First-principles data

With rev-vdW-DF2, we obtain for the splitting of surface-bound HCOOH into surface-bound HCOO and one hydrogen adatom on rhodium (111) precovered with methylcyclopentadienyl at an areal density of 1.9 nm⁻² (slab cell with a surface area of 1.57 nm²) a O-H distance in the transition state (breaking bond) of 1.38 Å, a magnitude of the transition state's imaginary frequency (rigid slab) of 928 cm-1, a net Bader charge on the adsorbate in the transition state of -0.38 e and a zero-point correction to the forward barrier of -0.17 eV.